Compound  Symmetry  System  Theory  Remark  Transition level ε(0/-) measured from the VBM [eV]  Transition level ε(0/-) measured down from the CBM [eV]
cubic ordered AlSb0.75As0.25  P-43m  germanium-for-arsenic substitution (GeAs), ordered phase of the alloy  HSE06 + a hydrogenic model with r2SCAN's band mass  spin-orbit coupling matters here, and is left out; not checked against measurements  0.06  1.37